Calculated properties

crystal & space group & method & ΔH$_{f}$ [eV/atom] \\
\hline
NpIr2Ge2 & I4/mmm & DFT (LDA) & -0.27 \\